First-principles data

Ni3Ru4 (C2/m); PBE; mean Ru-site bond distance (CN = 5) 2.591 Å